{"compound": "bare W(110) surface versus a methylated amorphous SiO2 surface used to model SiOCH, with 2.8 Si-CH3 and 1.4 OH per nm²", "system": "initial uptake of tetrakis(dimethylamido)hafnium after the inhibitor bis(dimethylamino)dimethylsilane (100 Pa; a layer with a one-molecule gap in each cell wherever it stays, which leaves SiOCH with none), precursor at 10 Pa", "method": "transition-state theory on r2SCAN+rVV10 (no better than guessing on published processes)", "remark": "this method missed its lab check on sticking probabilities; first steps on ideal surfaces, not a film's selectivity; one patch of a glass that a learned potential made; the slab may have a lower form; this approach missed its lab check on selectivity; uptake on SiOCH may be too high; uptake on W(110) may be too high", "log10 of the uptake rate ratio of W(110) to SiOCH at 150 °C": 0.0, "log10 of the uptake rate ratio of W(110) to SiOCH at 250 °C": 0.0, "log10 of the uptake rate ratio of W(110) to SiOCH at 350 °C": 0.0}